{"formula": "WAlSi", "sg": "P3212, trigonal", "xc": "r2SCAN meta-GGA", "average atomic basin volume of tungsten from Bader analysis [Å^3]": 20.6, "average atomic basin volume of aluminum from Bader analysis [Å^3]": 5.6, "average atomic basin volume of silicon from Bader analysis [Å^3]": 16.3}
{"formula": "CuAuGa", "sg": "P42/mmc", "xc": "r2SCAN meta-GGA", "position of the reflectivity dip [nm]": 720, "dip reflectivity R_dip [%]": 62}
{"formula": "Na2NpCl5", "sg": "Cmcm, orthorhombic", "xc": "r²SCAN+U", "abs(m_spin) on Np (SOC) [μB]": 3.54, "total ms (with SOC) [μB per formula unit]": 3.88}
{"formula": "EuC2", "sg": "C2/c", "xc": "r2SCAN meta-GGA", "intraband plasma frequency [eV]": 1.04, "Fermi velocity vF (rms) [×10⁵ m/s]": 1.07, "resistivity–mean free path product (ρλ) [×10⁻¹⁶ Ω m²]": 70.0, "min. plasma freq. [eV]": 0.53, "largest principal value of ωp [eV]": 1.37, "best-axis ρλ [×10⁻¹⁶ Ω m²]": 43.7}